Simulation summary

At the r²SCAN+rVV10 on rescaled rev-vdW-DF2 geometries level, a substitutional chlorine impurity on a host site 2.2 Å below the stepped (211) face of rhodium (off-site relaxation of Cl) (remark: the same calculation in rev-vdW-DF2 missed its lab check on pure metals; the slab may have a lower magnetic state; metastable, as the impurity lies over 1 eV lower away from the site) shows a substitution energy of Cl for Rh (Cl referenced to gas-phase HCl minus ½ H₂, Rh to solid Rh) of 2.99 eV and an energy of segregation from the corresponding site 4.5 Å deep to this site (negative if favorable) of -0.63 eV.
At the transition-state theory on r²SCAN+rVV10 level, the reaction Mo(cht)(CO)3 → Mo(cht)(CO)2* + CO* (Mo(cht)(CO)3 = tricarbonyl(cycloheptatriene)molybdenum) at a full inhibitor layer of butylphosphonic acid (bound by BuPO3H2 → PC4H10O3* + ½ H2; 5.9 per nm²), less one molecule per cell, on bare Mo(110) slab (10 Pa gas pressure, 1.54 nm² cell) (remark: not checked against measurements; from a constrained structure, not a true saddle; the final products' energy is unknown; the inhibitors move aside, over an unknown barrier; the reference layer relaxed to a lower form; with estimated vibrations) shows a log10 of the site-normalized net reaction rate in s⁻¹ at 150 °C, with competing channels neglected of -90.4, a log10 of the site-normalized net reaction rate in s⁻¹ at 250 °C, with competing channels neglected of -74.0 and a log10 of the site-normalized net reaction rate in s⁻¹ at 350 °C, with competing channels neglected of -62.8.
At the optB88-vdW on rev-vdW-DF2 geometries level, an ordered monolayer of the sulfonic acid C4H10O3S (R-SO3H → RSO3* + H*, R = butyl, H* on a surface anion) on pristine α-Al₂O₃(0001) (remark: this kind of calculation missed its lab check) shows a surface density that minimises the energy per adsorbed molecule (2.56, 3.41 and 5.11 compared) of 2.56 molecules/nm².
According to r²SCAN+rVV10, one He atom in amorphous Al2SiO5 (at one cell's bottleneck, in a ring of 2 Al, 3 Si and 5 O atoms, centred 1.67 Å from the nearest atom of the undisturbed glass, closest contact He to O 2.08 Å, at the transition state) (remark: a learned potential made the glass) has a Bader charge on He of -0.04 e, a greatest distance moved by any atom of the glass of 0.40 angstrom and a strain energy of the glass network of 0.27 eV.
According to PBE0-D3(BJ)//ωB97X-D3(BJ), the gas-phase DEA channel ZrCl₃(NC₄H₈) + e⁻ → ZrCl₃⁻ + NC₄H₈ (ligand: pyrrolidino) (remark: not checked against measurements; a ground state's spin is unsure) has a 0 K thermochemical threshold energy of 2.44 eV.
According to PBEsol ΔSCF on r²SCAN+rVV10 geometries, an F atom (bonded to N; one of 3 alike) of gaseous nitrogen trifluoride (NF3) (one molecule in free space) has a binding energy Eb of the fluorine 1s level with respect to the vacuum level on a scale anchored to one measured peak of 694.77 eV and a F 1s BE shift (reference: F attached to H in HF vapor) of 0.46 eV.
According to optB88-vdW//rev-vdW-DF2, cyclo[C(CH(CH3)2)CH2CH2CH(CH3)CHCH] adsorbed on Ru(10-11) (remark: the same calculation in rev-vdW-DF2 missed its lab check) has a formation energy ΔEf with respect to gaseous CH₄ and H₂ of 5.74 eV.
At the transition-state theory on RPBE//r²SCAN+rVV10 level, the ligand transfer F* + BCl3 → Cl* + BFCl2, which hands Cl to a top Al atom (originally bonded to 6 F) on α-AlF3(01-12) at its sixfold site (1.92 nm² cell) (remark: r2SCAN+rVV10 missed its lab check on barriers; a lower path may exist) shows a lg(r/s⁻¹) per free surface site at 150 °C, starting from the gas at a pressure of 1 Torr of -11.9, a lg(r/s⁻¹) per free surface site at 250 °C, starting from the gas at a pressure of 1 Torr of -9.6 and a lg(r/s⁻¹) per free surface site at 350 °C, starting from the gas at a pressure of 1 Torr of -8.0.
According to HSE06, interstitial Mg in monoclinic ZrO2 (space group P21/c) (remark: a lower state may be missing; a charge may not be stable; the host's gap may be too narrow; this method missed its lab check) has a (2+/+) level relative to the valence band maximum of 4.75 eV, a (2+/+) level's depth below the conduction band minimum of 0.52 eV, a (+/0) level relative to the valence band maximum of 4.78 eV and a donor ionization energy (+/0) of 0.48 eV.
At the HSE06+D3(BJ)//r²SCAN+rVV10 level, Ir_6 on single-layer MoTe₂ (prior to any reaction with the substrate) (remark: the same calculation in r2SCAN+rVV10 missed its lab check; rests on an intact structure that is metastable against reacting with the surface; the program warned about an electronic state; the flat form isn't level) shows an energy of the heaped or upright form less the flat-lying form of -1.00 eV.
According to rev-vdW-DF2, the band of the torsion of CH3 bonded to Si (2 modes per cell) at the reacting site after the step O-H* + SiMe3(NMe2) → O-SiMe3* + HNMe2 on 4H-SiC(0001), with one OH on each top Si atom (1.0 nm² cell) (remark: an idealized termination; the product may have lower forms; less sure, as it couples to atoms that were held) has an intensity-weighted mean harmonic frequency of 291 cm⁻¹.
At the r²SCAN on r²SCAN+rVV10 geometries level, the adsorbed product of the step O-H* + Hf(OMe)4 → O-Hf(OMe)3* + MeOH on hydroxylated α-cristobalite SiO₂(101) (single silanols, 4.9 OH/nm²) (adsorbed at an areal density of 0.61/nm²) (remark: the product may have lower forms) shows a ΔVL on adsorption with respect to the adsorbate-free substrate of -0.57 eV.
At the LDA level, wurtzite AlN with Sc on 8.33% of the cation sites ((0001) film at +1% biaxial strain, one quasi-random Al44Sc4N48 cell, single domain) (remark: not checked against measurements) shows a piezoelectric stress constant e33 of 2.16 C/m2, a piezoelectric stress constant e31 of -0.66 C/m2, a piezoelectric stress constant e15 of -0.27 C/m2 and a clamped-film piezoelectric coefficient e31,f of -1.59 C/m2.
According to r²SCAN+rVV10 with HSE06 band edges, the molybdenum interstitial (Moᵢ) in cubic indium phosphide (space group F4̄3m) (remark: a lower state may be missing; less sure for a partly filled d or f shell; a charge may not be stable; an unsure finite-size correction) has a (3+/2+) level relative to the valence band maximum of 0.25 eV and a (3+/2+) level's depth below the conduction band minimum of 1.16 eV.
According to LAK ΔSCF on r²SCAN geometries, an In atom (with a share of the trapped electrons; neighbours O at 2.16, 2.17, 2.19 and 2.23 Å; nearest metal In at 2.81 Å; 1.52 Å from the defect) at an O vacancy (charge 0; the missing O was bonded to 3 In and 1 Zn; nearest metals In at 1.5 Å, In at 2.0 Å, In at 2.4 Å, Zn at 2.5 Å and Zn at 3.1 Å) in InGaZnO₄ (amorphous) (remark: not checked against measurements; a learned potential made the glass) has a XPS chemical shift ΔEb of the In 3d level relative to its mean in the defect-free film of -0.11 eV.
At the ωB97M-V/SMD//B3LYP-D4 level, the silicon nitride wet-etch step in which water, aided by H₃PO₄, cleaves the Si–N bond of Si(OH)₂-NH in the ring cluster model Si(OH)₂NH(SiH₂NH)₃ in aqueous solution (with 3 extra explicit water molecules and 1 M etchant, via an associative route other than the lowest route identified) (remark: this method missed its lab check; ωB97M-V's Si-N barriers are far below those from measured etch rates) shows an effective activation Gibbs energy at 25 °C (maximum rise above the lowest preceding minimum, reactants included) of 57.6 kJ mol⁻¹.
According to optB88-vdW//rev-vdW-DF2, adsorbed Al(C₂H₅)Cl₂ on Al/Co-terminated CoAl(110) (remark: the same calculation in rev-vdW-DF2 missed its lab check; some starts fell apart, so it may be short-lived) has a binding energy to the surface (negative if bound) of -1.88 eV and a formation energy referenced to solid Al and gas-phase CH₄, HCl and H₂ of -2.89 eV.
At the r²SCAN+rVV10 level, tBuNHNH2 adsorbed on bare Cu(111) (molecular adsorption, coverage 1.14 nm⁻²) (remark: this method missed its lab check) shows a ΔE_ads (negative means binding) of -1.37 eV.
According to r²SCAN+rVV10, the 180° domain wall on (11-20) in R3c LiNbO3 (the Y wall, at +2% biaxial strain across the polar axis) (remark: not checked against measurements) has a DW energy of 160 mJ/m², an energy barrier for domain-wall motion by one step, per unit area of 37.9 mJ/m², a zero-barrier field for rigid domain-wall motion at 0 K of 3.0 MV/cm, a polarization change across the domain wall of 158.5 μC/cm², an expansion normal to the domain wall of -4 pm and a largest Bloch-like polar displacement in the wall of 0.04 Å.
According to HSE06 on r²SCAN geometries, an O atom (bonded to 3 Ga; 2.81 Å from the defect) at interstitial H (charge -1; as H on metal; nearest metals Ga at 1.6 Å, Ga at 2.0 Å, Ga at 2.8 Å, In at 3.2 Å and In at 3.2 Å) in amorphous In-Ga mixed oxide with a molar In-to-Ga ratio of 1:1 (remark: such values missed their lab check; a learned potential made the glass; usually not the lowest form at this charge) has a ¹⁷O quadrupole coupling constant (C_Q) of 5.81 MHz.
According to r²SCAN+rVV10, the tetragonal (P42/nmc) phase of HfO₂ doped with La on 6.25% of cation sites, with 1.56% of the O sites vacant for charge compensation (-3% biaxial strain relative to the polar phase's (001) plane, lowest-energy orientation for this phase, one Hf₃₀La₂O₆₃ SQS cell) (remark: this method missed its lab check; the tetragonal cell is distorted, and is tetragonal only on average) has a one third of the trace of the static dielectric tensor at fixed strain of 29.9, a static permittivity normal to the film at fixed strain, with its fourfold axis in the film's plane of 35.8, a lowest principal clamped static permittivity ε^S of 23.8, an intermediate principal value of the clamped static dielectric tensor of 28.1 and a largest principal static dielectric constant at fixed strain of 37.9.
At the optB88-vdW//rev-vdW-DF2 level, the reaction Ir(CH2CHCH2)(CO)3(g) → Ir(s) + CH2CCH2(g) + 3 CO(g) + 1/2 H2(g) (remark: this method missed its lab check, putting depositions too far uphill) shows an electronic energy change of the reaction, ΔE of 3.16 eV, a Gibbs free energy change at 200 °C for gaseous reactants and products each at 1 bar of 0.46 eV, a Gibbs free energy change at 300 °C for gaseous reactants and products each at 1 bar of -0.03 eV and a Gibbs free energy change at 400 °C for gaseous reactants and products each at 1 bar of -0.52 eV.
According to optB88-vdW//rev-vdW-DF2, the splitting of SiBr₂CH₃* into CH₃* and SiBr₂* on the Mo₃Si(110) surface with silicon as the outermost layer (remark: not checked against measurements) has a reaction energy at infinite separation of the adsorbed species of 0.41 eV.
At the r²SCAN+rVV10 level, the reaction NH3(g) → NH2* + H* (dissociative adsorption; NH2 goes to the Ga atom and H to the N atom) at two bonded surface atoms (bare Ga and bare N) on adsorbate-free GaN(101̄0) at an in-plane lattice strain of +3.0% (1.40 nm² surface cell) shows a zero-point correction to Ea from the adsorbed state of -0.15 eV, a ZPE correction to the apparent activation barrier, measured from the separated reactants of -0.02 eV, a ZPE shift of the initial-state adsorption energy (before reaction) of 0.13 eV and a ΔZPE of reaction (separated reactants → product) of 0.07 eV.
According to r2SCAN, the hydrogen-vacancy pair (Hᵢ–Vac_{O}) in cubic indium(III) oxide (net charge +1 e) (remark: such values missed their lab check, which had only other elements; the H fills the vacancy) has an initial-state In 3d core-level binding energy shift relative to the pristine crystal for an atom 2.1 Å from the defect center of 0.69 eV, an initial-state In 3d core-level binding energy shift relative to the pristine crystal for an atom 2.2 Å from the defect center of 0.68 eV, an indium 3d initial-state core-level shift (CLS) in binding energy with respect to the pristine crystal, for the one atom with the lower value among 2 inequivalent types 2.4 Å from the center of the defect of 0.64 eV and an In 3d BE(defective) − BE(pristine), initial state only, single atom, higher-valued of 2 kinds of site at 2.4 Å from the defect centre of 0.70 eV.
At the HSE06-D3(BJ)//r²SCAN+rVV10 level, the reaction Al* + 3 F* + 3 H(Me2amd)(g) → Al vacancy + Al(Me2amd)3(g) + 3 HF(g) (Me2amd = N,N'-dimethylacetamidinate) at a top Al atom (originally bonded to 4 F and 2 O) on amorphous-phase AlOF (reconstructed surface, 1.39 nm² cell) (remark: r2SCAN+rVV10 missed its lab check on which materials etch; one site of one small amorphous model) shows a net reaction energy per atom removed of 6.01 eV.
At the r²SCAN on r²SCAN+rVV10 geometries level, a substrate-free HfO₂ film with a thickness of 8 cation layers, cut parallel to the (110) plane of the polar Pca21 crystal (top and bottom surfaces each losing 1 O per 36 Å² cell and gaining 2 F per O lost, polar direction c) (remark: not checked against measurements) shows a surface formation energy (mean of both faces, relative to the crystal and free HF and H2O at 0 K) of 0.39 J/m2, a relative energy ΔE with the bulk m-phase (P21/c) and isolated HF and H₂O at 0 K as reference states of 171.8 meV per cation, a relative energy of the parent bulk polymorph, referenced to bulk monoclinic P21/c of 61.7 meV per cation, a ΔE per O → 2 F exchange vs. the bare slab (HF in, H₂O out, negative if favorable) of -3.269 eV and a magnitude of the vacuum potential step across the slab of 0.00 eV.
At the PBEsol level, the tetragonal (P42/nmc) phase of Hf₀.₅Zr₀.₅O₂ doped with Bi on 18.8% of cation sites, with 4.69% of the O sites vacant for charge compensation (0 GPa, Hf₁₃Zr₁₃Bi₆O₆₁ quasirandom supercell, single configuration) (remark: the same calculation in r2SCAN+rVV10 missed its lab check; the tetragonal cell is distorted, and is tetragonal only on average) shows a one third of the trace of the static dielectric tensor at fixed strain of 38.3, a lowest principal clamped static permittivity ε^S of 34.4, an intermediate principal value of the clamped static dielectric tensor of 37.5 and a largest principal static dielectric constant at fixed strain of 43.1.
According to transition-state theory on HSE06-D3(BJ)//r²SCAN+rVV10, the reaction Si-H* + Ru(EtCp)(dmpd) → Si-Ru(EtCp)* + Hdmpd (Ru(EtCp)(dmpd) = (2,4-dimethylpentadienyl)(ethylcyclopentadienyl)ruthenium) on Si(100)-(2×1), with one H on each dimer atom (1.18 nm² cell, gas at 10 Pa) (remark: not checked against measurements) has an activation energy from the local Arrhenius slope for gaseous product desorption at 250 °C of 1.65 eV and a log10 of the desorption rate constant of the gaseous product in s⁻¹ at 250 °C of 3.9.
According to harmonic transition-state theory on RPBE//rev-vdW-DF2, the reaction Mo((CH3)3CN)* → Mo(CH3C(CH2)(CH3)N)* + H* on Si-terminated hexagonal MoSi2(10-11) has a decadic logarithm of the forward rate coefficient in s⁻¹ at 200 °C of -7.9, a decadic logarithm of the forward rate coefficient in s⁻¹ at 300 °C of -4.4, a decadic logarithm of the forward rate coefficient in s⁻¹ at 400 °C of -1.9 and a log₁₀(k_−1/s⁻¹), reverse step, per site with θ = 1 for each reacting adsorbate, T = 300 °C of -4.9.
According to BEEF-vdW on rev-vdW-DF2 geometries, an ordered monolayer of the phosphonic acid C2H7O3P (R-PO(OH)2 → RPO3H* + H*, R = ethyl, H* on a surface anion) on pristine anatase TiO₂(101) (grafting density 2.58 molecules/nm², 1 per simulation cell) (remark: not checked against measurements) has a per-molecule reaction energy ΔEr (from the uncoated surface and gaseous reactant, ΔEr < 0 favorable) of -1.73 eV.
At the r²SCAN+rVV10 level, the α-PbO₂-type polymorph of TiO₂ with 4 substitutional Te (Ti site) per 8 TiO₂ units (quasi-random site occupation (one cell), zero-stress geometry) (remark: this method missed its lab check; functionals give different forms of the rutile cell; functionals give different forms of the α-PbO2-type cell; these methods wrongly put other TiO2 phases below rutile; the α-PbO2-type cell's phonons weren't tested) shows an energy relative to rutile of -113.7 meV per formula unit.